## an antiparallel bilayer of CdCl2 on SnSe2 in AbC BaC stacking, sites lettered from the bottom, anions in capitals, strained to a common lattice
rev-vdW-DF2 results
remark: not checked against measurements
valence band edge referenced to the upper vacuum level: -6.090 eV
E$_{CBM}$ − E$_{vac}$ (top side): -5.408 eV

## Mo [Im-3m], ordered alloy with Ta on 1 of 16 Mo sites, neutral Mo15Ta cell of symmetry Pm-3m, in tension along [100], other stresses relaxed
r2SCAN meta-GGA results
energy relative to the unstrained structure at 1% tensile strain: 1.9 meV atom⁻¹
energy relative to the unstrained structure at 2.5% tensile strain: 11.8 meV atom⁻¹
energy relative to the unstrained structure at 5% tensile strain: 44.5 meV atom⁻¹
energy relative to the unstrained structure at 7.5% tensile strain: 94.8 meV atom⁻¹
energy relative to the unstrained structure at 10% tensile strain: 158.1 meV atom⁻¹
energy relative to the unstrained structure at 12.5% tensile strain: 228.4 meV atom⁻¹

## cluster of 2 Rh atoms on Al(111), minimum-energy geometry found, adsorbate–surface reaction allowed
r2SCAN+rVV10 results
remark: it reacts with the surface, and a lower structure may well be missing
cluster–substrate binding energy excluding the relaxation of the detached cluster (positive = bound): 12.98 eV

## rutile-phase TiO$_2$ containing 2 Al and 1 Mo in place of Ti atoms per 8 formula units, stress-free orthorhombic cell (Imm2), most stable ordering examined, axes of the rutile prototype with a ≤ b, constant-strain values for one domain at 0 K
r2SCAN+rVV10 with PBEsol's Born charges and ε∞ results
remark: this method missed its lab check; another form of the cell is lower in this method; functionals give different space groups; the cell is polar, so this may be a frozen ferroelectric's response; undoped rutile TiO2 comes out much too soft
lowest principal static k-value: 29.3
principal static dielectric constant ε$_2$ (ε$_1$ ≤ ε$_2$ ≤ ε$_3$): 58.9
static dielectric constant ε$_s$ (largest principal component): 167

## amorphous Na2Si2O5, reaction Na-O + H2 → Na-H + H-O of one molecule with one Na-O bond, at one 2.23 Å bond picked as typical, with the attacked Na bonded to 5 O, and the leaving O to 1 Si and 3 Na at angles of 97°, 97° and 134° to the bond, in the product
r2SCAN+rVV10 results
remark: a learned potential made the glass; other bonds change too; the attacked bond doesn't fully break
leaving-group distance d(Na–O_lg) at the attacked Na: 2.43 Å
distance between the attacked Na and the attacking H of the molecule: 2.18 Å
internuclear distance r between the attacking and transferred H atoms of the molecule: 3.80 Å
distance between the leaving O and the transferred H: 1.01 Å

## amorphous In-Ga-Zn oxide (In:Ga:Zn = 1:1:2), In atom (bonded to 6 O; to 5 O without the defect; 3.75 Å from the defect) at interstitial H (charge -1; as H on metal; nearest metals Zn at 1.6 Å, Ga at 1.8 Å, Zn at 2.9 Å, Ga at 3.0 Å and Ga at 3.3 Å)
HSE06 on r2SCAN geometries results
remark: such values missed their lab check, which had only other elements; a learned potential made the glass; usually not the lowest form at this charge; includes a lasting rearrangement of the glass
C_Q(¹¹⁵In): 114 MHz

## the reaction SiH3Cl* → SiH3* + Cl* on Si-terminated tetragonal WSi2(112) precovered with 4.0 N(CH3)2 per nm², 1.24 nm² cell
harmonic transition-state theory on r2SCAN+rVV10//rev-vdW-DF2 results
remark: the same calculation in rev-vdW-DF2 missed its lab check on clean surfaces' barriers; the barrier may be too high, as the path starts above the reactants' lowest state
log10 of the forward rate coefficient in s⁻¹ at 200 °C: -3.6
log10 of the forward rate coefficient in s⁻¹ at 300 °C: -1.0
log10 of the forward rate coefficient in s⁻¹ at 400 °C: 0.8
log10 of the reverse rate constant in s⁻¹ at 300 °C, per site at unit coverages: -7.5
common logarithm of the reaction probability per surface collision from the gas phase at 300 °C, layer blocking not included: -13.7

## NiSi$_2$ [Fm$\bar{3}$m], Sn diffusion by exchange with a vacancy, on the Si sublattice, in a pair with one Si vacancy
r2SCAN meta-GGA results
remark: not checked against measurements
vacancy–solute binding energy, positive for attraction: 0.49 eV